Computed values

According to PBE0-D3(BJ)/SMD//B3LYP-D4, HF-induced splitting of In(OH)F(H2O)-NHIn(OH)2(H2O) (InN model cluster) at its In–N bond with H3O⁺ as co-reactant under aqueous conditions (route starting with metal binding of the new group, in 1 M pre-associated etchant with 3 extra explicit solvent waters) (remark: this method missed its lab check; includes the metal's uptake of water; the metal may hold too few waters; forms with a further bridge, which can be much lower, were left out) has a Gibbs energy of the reactant complex relative to the separated reactants (25 °C) of -92.1 kJ/mol, a Gibbs energy of the first transition state relative to the separated reactants (In-F forms, 25 °C) of -79.8 kJ/mol, a Gibbs energy of the intermediate relative to the separated reactants (with the bond whole and a new group other than water on the metal, 25 °C) of -108.4 kJ/mol, a Gibbs energy of the second transition state relative to the separated reactants (In-N breaks and H transfer, 25 °C) of -31.7 kJ/mol and a Gibbs energy of the product complex relative to the separated reactants (25 °C) of -110.0 kJ/mol.
At the r²SCAN + dilute-defect thermodynamics level, Al4Ca (I4/mmm, tetragonal) (0.2 atomic percent excess calcium) (remark: this method missed its lab check on diffusion in compounds; a lower path may exist) shows an effective activation energy at 300 °C of diffusion by the Ca vacancy, formation plus migration (in the basal plane) of 5.01 eV, an effective activation energy at 300 °C of diffusion by the Al antisite-vacancy pair, formation plus migration (in the basal plane) of 6.76 eV, an effective activation energy at 300 °C of diffusion by the divacancy, formation plus migration (in the basal plane) of 4.14 eV and an effective activation energy at 300 °C of diffusion by the Ca interstitial, formation plus migration (in the basal plane) of 3.82 eV.
According to r²SCAN ΔSCF on r²SCAN+rVV10 geometries, a C atom (bonded to H, O and C) of intact adsorbed MeCHO on dried amorphous SiO2 surface with strained, exposed Si and a free OH density of 1.4 nm⁻² (surface concentration Γ = 0.69 nm⁻²) (remark: not checked against measurements; one small patch, and a learned potential made the glass; the surface is metastable, as it has a lower form; at best metastable, as a reacted form is lower) has an initial-state part of the C 1s shift (relative to C bonded to H, O and C in gaseous MeCHO) of 2.86 eV.
According to ωB97M-V//PBE0-D3(BJ), the gas-phase reaction SiMe2Cl2 + HF → SiMe2FCl + HCl has a reaction enthalpy at 298 K of -45.7 kJ/mol, a Gibbs energy of reaction at 298 K and 1 bar of -48 kJ/mol, a Gibbs energy of reaction at 500 K and 1 bar of -50 kJ/mol and a Gibbs energy of reaction at 700 K and 1 bar of -51 kJ/mol.
At the HSE06 at r²SCAN's lattice level, the O(i) defect in beta-Ga2O3 (C2/m, monoclinic) (charge 0, at a 3-fold site of O, C1 symmetry, local vibrational mode: the only one, mainly a stretch of O-O) (remark: its lab check passed, but had no case like this) shows a harmonic wavenumber of 1101 cm-1.
At the HSE06 on r²SCAN geometries level, an O atom (bonded to 1 In, 1 Ga and 1 Zn; 2.97 Å from the defect) at interstitial H (charge -1; as H on metal; nearest metals Zn at 1.6 Å, In at 1.9 Å, In at 3.0 Å, Zn at 3.3 Å and Zn at 3.3 Å) in amorphous In-Ga-Zn oxide (In:Ga:Zn = 2:2:1) (remark: such values missed their lab check; a learned potential made the glass; usually not the lowest form at this charge; includes a lasting rearrangement of the glass) shows a quadrupole coupling C_Q of ¹⁷O of 4.05 MHz.
At the r2SCAN meta-GGA level, wz-AlN:Be,Zr with 12.5% Be and 12.5% Zr as percentages of all cation sites (no applied stress, one SQS realization with cell contents Al36Be6Zr6N48) (remark: the same calculation in r2SCAN+rVV10 missed its lab check; linear only in small fields; linear only in small strains; functionals disagree widely) shows an electromechanical coupling kt² of 5.3 %.
According to r2SCAN meta-GGA, an O atom (bonded to 1 In, 1 Ga and 1 Zn; 3.39 Å from the defect) at interstitial H (charge -1; as a hydroxyl; nearest metals Ga at 2.3 Å, Zn at 2.5 Å, Ga at 2.7 Å, Ga at 2.8 Å and Zn at 3.0 Å) in a-InGaZnO4 (low density, 4.75 g/cc) (remark: such values missed their lab check; a learned potential made the glass; it may ionize in a larger cell; metals trap two of the electrons, and in HSE06 such forms are almost never as stable as charge +1; includes a lasting rearrangement of the glass) has a quadrupole coupling C_Q of ¹⁷O of 5.44 MHz and a field-gradient asymmetry η of 0.23.
According to r²SCAN+rVV10, atomic fluorine on clean p(2×2)-reconstructed Si(100) with asymmetric dimers (at an adsorbate coverage of 0.85 per square nanometre) has a shortest bond from adsorbate F to surface Si of 1.61 Å.
At the harmonic transition-state theory on RPBE//rev-vdW-DF2 level, the reaction SiCH3* → CH3* + Si* on Si-terminated hexagonal MoSi2(10-11) shows a log10 of the forward rate constant in s⁻¹ (200 °C) of -4.2, a log10 of the forward rate constant in s⁻¹ (300 °C) of -1.3, a log10 of the forward rate constant in s⁻¹ (400 °C) of 0.7 and a log10 of the backward rate constant in s⁻¹ (300 °C, per site at unit coverages) of 0.2.
According to HSE06 on r²SCAN geometries, an H atom (neighbours Zn at 1.65 Å (which has 3 O), Zn at 1.82 Å (4 O), In at 2.43 Å (5 O); nearest O at 2.50 and 2.65 Å) at an O vacancy holding one H (charge 0; as H on metal; the missing O was bonded to 1 In, 1 Ga and 1 Zn; nearest metals Zn at 1.8 Å, Ga at 1.8 Å, In at 2.5 Å, Ga at 3.1 Å and Zn at 3.2 Å) in amorphous multicomponent oxide with In, Ga and Zn cations in a mole ratio of 1:3:2 (remark: a learned potential made the glass; this form is never the stable one in HSE06) has a net s spin on the atom (in its PAW sphere) of 0.026 electrons.
At the ωB97M-V//ωB97X-D3(BJ) level, the gas-phase formation of Mo(C2H5)Cl3 and Zn(C2H5)Cl from MoCl4 and Zn(C2H5)2 via ligand exchange (remark: not checked against measurements) shows a reaction enthalpy at 298 K of -70.0 kJ/mol, a Gibbs energy of reaction at 100 °C and 1 bar of -74.6 kJ/mol, a Gibbs energy of reaction at 200 °C and 1 bar of -75.9 kJ/mol, a Gibbs energy of reaction at 300 °C and 1 bar of -77.4 kJ/mol and a Gibbs energy of reaction at 400 °C and 1 bar of -78.8 kJ/mol.